{"formula": "La₆In₂CO", "sg": "P4/mmm", "case": "Ba dopant on a La site (Ba(La)) (next to 2 C), 8.33% Ba substitution", "xc": "GGA-PBE", "D(E) averaged from about 0.4 eV below to about 0.4 eV above EF [states/eV per atom]": 0.682}